We ran r2SCAN+rVV10 on CdGaSbTe (space group Pmn2<sub>1</sub>, No. 31) and found that its G is 22 GPa and its E-modulus is 57 GPa. When BaAgSeF (space group P4/nmm, No. 129) is calculated with r2SCAN+rVV10, the bulk modulus K is 57 GPa. We ran r2SCAN+rVV10 on Nb<sub>4</sub>O<sub>5</sub> (space group Cmmm, No. 65) and found that its mass density is 6.81 g cm⁻³, its E<sub>hull</sub> (compound itself excluded from the hull) is 26 meV per atom, its E<sub>coh</sub> is 7.03 eV per atom and its density of states at the Fermi energy is 0.24 per eV per atom. We ran r2SCAN meta-GGA on a (10-17)-oriented surface of Sr<sub>3</sub>La<sub>4</sub>O<sub>9</sub> (space group R3, No. 146) and found that its E<sub>surf</sub> is 0.77 J m⁻². When a (110)-oriented surface of MgSnP<sub>2</sub> (space group I-42d, No. 122) is calculated with r2SCAN+rVV10, the E<sub>surf</sub> is 0.91 J m⁻². When Cu<sub>8</sub>Be<sub>15</sub>PdGa<sub>8</sub>Te<sub>32</sub> (space group P-4, No. 81) is calculated with HSEsol, the theoretical energy band gap is 0.23 eV. We ran r2SCAN0 on Cs<sub>24</sub>Pr<sub>7</sub>AlO<sub>24</sub> (space group Cm, No. 8) (remark: 4f levels left out) and found that its theoretical energy band gap is 4.12 eV. When Li2NiSiO4 (space group Pmn21) is calculated with r2SCAN+U, the bulk modulus K is 100 GPa.